DFT results

AgCuHgGeTe4 (space group I-4), (001) surface, ending in half a plane of Te over AgCu; r²SCAN+rVV10; work function 5.13 eV
Ti2V2GeSi(001) (space group P4mm, tetragonal), outermost layer Ti, subsurface Ge; r²SCAN; work function 3.14 eV
La5Si3(112) (space group I4/mcm, tetragonal), outermost layer 2 La, subsurface La; r²SCAN; work function 2.57 eV
IrGe4(0001) (space group P3121, trigonal), outermost layer half a layer of Ge, subsurface Ge; r²SCAN; work function 4.64 eV
NbPt2(001) (space group Immm, orthorhombic), outermost layer Pt, subsurface Nb; r²SCAN; work function 5.22 eV
Bi2Nb3S6(0001) (space group P63/mcm, hexagonal), outermost layer 3 S, subsurface 3 Nb; r²SCAN; work function 6.05 eV
cubic SiAs2(100), outermost layer As, subsurface Si; r²SCAN; work function 4.82 eV
MnCo4Ga5(100) (space group P4/mmm, tetragonal), outermost layer 5 Ga, subsurface MnCo4; r²SCAN; work function 3.99 eV
Hf4CuP(100) (space group P4/mcc, tetragonal), outermost layer Hf, subsurface Hf and P; r²SCAN; work function 3.61 eV
Nb3Ru5B2(100) (space group P4/mbm, tetragonal), outermost layer Nb, subsurface Ru; r²SCAN; work function 4.52 eV
Co21Ga2B6(100) (space group Fm-3m, cubic), outermost layer B, subsurface 2 Ga; r²SCAN; work function 4.72 eV
MnP-type RhSb(001), outermost layer Sb, subsurface Rh; r²SCAN; work function 4.68 eV
UNiGa(0001) (space group P-62m, hexagonal), outermost layer Ni2Ga3, subsurface U3Ni; r²SCAN; work function 4.66 eV
beta-RuP4(11-2) (space group P-1, triclinic), outermost layer P, subsurface P, 2 P, P, P and 3 Ru; r²SCAN; work function 5.14 eV
CuSbF6(100) (space group Fm-3m, cubic), outermost layer F, subsurface CuSbF4; r²SCAN; work function 5.90 eV
Zr3NbC4(01-12) (space group R-3m, rhombohedral), outermost layer half a layer of Zr, subsurface 2 C; r²SCAN; work function 2.41 eV
Ca2MnPt3Ge4(112) (space group P-4m2, tetragonal), outermost layer PtGe, subsurface Ca2MnPtGe2; r²SCAN; work function 4.12 eV
La2Cu2In(110) (space group P4/mbm, tetragonal), outermost layer La, subsurface 2 In; r²SCAN; work function 3.12 eV
MnSn(10-11) (space group P6/mmm, hexagonal), outermost layer Sn, subsurface MnSn; r²SCAN; work function 4.52 eV
Zr3Cu4Si6(101) (space group I4/mmm, tetragonal), outermost layer Si, subsurface Zr; r²SCAN; work function 4.53 eV
Mg4Ag2In5 (space group P2/m), (001) surface, ending in MgIn over In; r²SCAN; work function 3.87 eV
MnCo3(10-11) (space group P-6m2, hexagonal), outermost layer Co, subsurface Mn; r²SCAN; work function 4.30 eV
ErZnTl(20-23) (space group P63/mmc, hexagonal), outermost layer Zn, subsurface Er and Tl; r²SCAN; work function 3.66 eV
Sr2TmReO6(311) (space group Fm-3m, cubic), outermost layer SrO (out of SrO2), subsurface O; r²SCAN; work function 2.51 eV